Computed values

| compound | symmetry | method | energy of mixing from Ge and Sn in the Fd-3m structure [meV/atom] |
|---|---|---|---|
| tetragonal ordered Sn0.5Ge0.5 | I-4m2, #119 | PBEsol | 22.78 |
| SnGe3 | P-4m2 | MACE-MPA-0 (machine-learned potential) | 40.24 |